DFT results

Q: What does HSE12s give for N<sub>B</sub> in AlB2-type B<sub>2</sub>Nb (substituted fraction x = 1/16)?
A: The density of states N(E) averaged over approximately E<sub>F</sub> ± 0.4 eV is 0.321 states/eV per atom.

Q: What does HSE06 hybrid DFT give for the (100) C<sub>6</sub>Mo<sub>2</sub>Ti<sub>3</sub>W surface in C2/m (thickness t = 4.6 Å)?
A: The calculated E<sub>g</sub> is 0.0 eV.

Task: estimate the EAM (force field) result for the (110) surface of Pt3Au in P4/mmm (5.9 Å film).
Answer: surface energy 1.2 J m⁻²

Q: What does r2SCAN meta-GGA give for neutral V<sub>S</sub> (site 5 of 10) in KS<sub>5</sub>Ta in P2<sub>1</sub>/c (supercell size: 56 atoms)?
A: The displacement d<sub>max</sub> of the most displaced host atom is 1.487 Å.

Task: estimate the r2SCAN meta-GGA result for a film, in (100) orientation, of LuSn<sub>2</sub>Zn (~8 Å thick, outermost Lu replaced by Y).
Answer: workfunction 3.8 eV

Task: estimate the HISS result for InNTi<sub>4</sub> in P2<sub>1</sub>/m.
Answer: density of states N(E) averaged over approximately E<sub>F</sub> ± 0.4 eV 0.514 states/eV per atom

Q: What does HSE06 hybrid DFT give for Pb<sub>In</sub> in Au<sub>2</sub>InNi<sub>2</sub> in C2/c (substituted fraction x = 1/6)?
A: The density of states N(E) averaged over approximately E<sub>F</sub> ± 0.4 eV is 0.389 states/eV per atom.

Q: What does r2SCAN+SOC give for the (100) Nb<sub>2</sub>Si surface in I4/mcm (thickness t = 9.2 Å)?
A: The density of states N(E) averaged over approximately E<sub>F</sub> ± 0.2 eV is 0.781 states/eV per atom.